Simulation summary

Compound, Case, Theory, Remark, Result
amorphous GaZnO_x (Ga/Zn = 5/1), "Ga atom (bonded to 4 O; to 5 O without the defect; 3.45 Å from the defect) at an O vacancy holding one H (charge +1; as H on metal; the missing O was bonded to 2 Ga and 2 Zn; nearest metals Ga at 1.9 Å, Zn at 2.0 Å, Zn at 2.3 Å, Ga at 2.4 Å and Ga at 3.2 Å)", r2SCAN meta-GGA, such values missed their lab check; a learned potential made the glass, ⁷¹Ga quadrupolar coupling constant C_Q 17.2 MHz; quadrupole asymmetry parameter η 0.83
gas-phase dissociative electron attachment e⁻ + GaMe2Et → GaMeEt + CH3⁻, -, B2GP-PLYP-D3(BJ)//ωB97X-D3(BJ), not checked against measurements, thermochemical threshold E_th(0 K) 3.20 eV